Crystal & Case & Method & Result \\
\hline
antipolar orthorhombic (Pbca) HfO2 with Sr on 6.25% of the cation sites and compensating vacancies on 3.12% of the O sites & clamped to the polar phase's (001) plane at -2% biaxial strain, in its own lowest orientation, one quasi-random Hf30Sr2O62 cell & r2SCAN+rVV10 & average Bader charge of Sr 1.60 e; average Bader charge of Hf 2.72 e; average Bader charge of O -1.37 e \\
Pca2₁ ZrO2 with 6.25% Sr on cation sites, compensated by vacancies on 3.12% of O sites & polar-phase (001) in-plane lattice, ε∥ = 0%, this phase in its lowest-energy epitaxial orientation, single quasirandom Zr30Sr2O62 supercell & r2SCAN+rVV10 & average Bader charge of Sr 1.60 e; average Bader charge of Zr 2.68 e; average Bader charge of O -1.35 e \\